Calculated properties

Q: What does r²SCAN with HSE06 band edges give for Sn$_{\mathrm{Bi}}$ in gamma-BiB$_{3}$O$_{6}$?
A: The zero phonon line (electron capture at charge 0) is 2.78 eV, the relaxation energy (electron capture at charge 0) is 1.17 eV, the mean phonon energy (electron capture at charge 0) is 73 meV, the lower bound on the Huang Rhys factor (electron capture at charge 0) is 15.9, the classical barrier to nonradiative capture (electron capture at charge 0) is 0.56 eV and the emission peak if radiative (electron capture at charge 0) is 1.61 eV.

Task: estimate the HSE06 result for W hopping between interstitial positions in anatase TiO$_{2}$ (net charge +4).
Answer: migration barrier (in all three dimensions) 2.15 eV

Task: estimate the r2SCAN result for a neutral Zn vacancy in MgZn3Se4 (P-43m) (Zn-rich).
Answer: formation energy 4.03 eV

Task: estimate the r2SCAN result for the Ba$_{3}$Al$_{4}$O$_{9}$(010) surface (P$\bar{1}$) (terminated by O over 2 Al, from the bulk band edges).
Answer: electron affinity 1.35 eV

Q: What does r²SCAN+rVV10 give for the Sr$_{5}$Bi$_{2}$Te$_{2}$S$_{6}$(0001) surface (P$\bar{3}$m1) (terminated by Te over Bi)?
A: The theoretical gap at face is 1.36 eV.

Task: estimate the r²SCAN+U result for the (111) surface of Sr2CrNbO6 (Fm-3m) (ending in half a plane of Cr over SrO3).
Answer: surface energy 1.81 J/m2

Q: What does r²SCAN+rVV10 with HSE06 band edges give for Th$_{\mathrm{Sr}}$ in SrThBr$_{6}$ (Pmma) (in the growth that favours it most) (remark: further charges may be stable)?
A: The formation energy with Fermi level at valence band top (charge +2) is -6.32 eV and the formation energy with Fermi level at valence band top (charge +1) is -3.51 eV.

Q: What does r²SCAN+rVV10 give for CdZnTe2 (I-42d)?
A: The formation energy is -0.52 eV/atom.

Q: What does r²SCAN+rVV10 give for the CuGaTeSe(010) surface (Cc) (terminated by Cu over GaTeSe)?
A: The surface energy is 0.53 J/m2.

Q: What does r²SCAN with HSE06 band edges give for O$_{\mathrm{i}}$ in RbLaW$_{2}$O$_{8}$ (C2/m) (in the growth that favours it most)?
A: The formation energy with Fermi level in mid gap is 2.32 eV.

Task: estimate the r²SCAN with HSE06 band edges result for Si$_{\mathrm{Li}}$ in LiSi$_{2}$N$_{3}$ (Cmc2$_{1}$).
Answer: unpaired electrons (charge -3) 0.00

Task: estimate the r2SCAN result for the (001) surface of NiPdTe (Pnma) (ending in Te over Pd).
Answer: tensile surface stress averaged over directions 0.0 N/m